DFT results

InBa3O4Cl (P-43m); HSE06; calculated least direct gap 4.07 eV
rhenium(VI) chloride (ReCl6) (Fm-3m); r²SCAN; density 2.94 g/cm³; energy above competing phases 38 meV/atom; cohesive energy 2.89 eV/atom; states at Fermi level 0.82 per eV per atom
1T-MnLi2O2; r2SCAN+rVV10; net moment 0.00 μB per atom
Fe(OH)Cl (P-3m1); r2SCAN+rVV10; volume 13.4 Å³ per atom
PdPtAs (P-62m); r²SCAN; energy of formation -0.26 eV per atom
K3TiCl2F4 (I-4m2); r2SCAN+U; density 2.31 g/cm³; energy above competing phases 70 meV/atom
Pt2LaKO6 (C2/m); r2SCAN+rVV10; energy of formation -1.52 eV per atom
V2RbHTe2 (P4/mmm); r²SCAN; energy of formation -0.76 eV per atom